We ran r2SCAN on monoclinic Li<sub>5</sub>Mg<sub>7</sub> (C2/m) and found that its unscreened plasma energy of the conduction electrons is 5.78 eV, its minimum unscreened ħω_p over polarizations is 5.53 eV, its ħω of the lowest plasmon is 10.17 eV, its −ε<sub>1</sub>/ε<sub>2</sub> at 633 nm is 0.97, its solar absorptance α<sub>s</sub> (opaque) is 23 % and its T<sub>vis</sub> of a 10 nm film is 21 %.
When CsInAl2Cl8 (R-3) is calculated with r²SCAN+rVV10, the zz component of the Cs electric-field-gradient tensor in its principal axis system is -4.54 ×10²¹ V/m², the Cs-site field-gradient asymmetry parameter is 0.00, the Cs quadrupolar coupling magnitude is 0.377 MHz, the highest Cs NQR frequency is 0.081 MHz, the zz component of the In electric-field-gradient tensor in its principal axis system is 0.28 ×10²¹ V/m² and the In-site field-gradient asymmetry parameter is 0.00.